DFT results

With DFT (LDA), we obtain for Mg5Pd4Fe [P4/mmm] a spin polarization ratio near the Fermi energy of -25.27 % and a maximum local spin moment of 2.528 Bohr magnetons.